{"compound": "AlGaAsSb", "space_group": "No. 9", "method": "rSCAN", "remark": "doubtful: it includes the strain energy of another functional's geometry", "ΔH_mix relative to Al2AsSb (I-42d) and Ga2AsSb (I-42d) [meV per atom]": 3.283}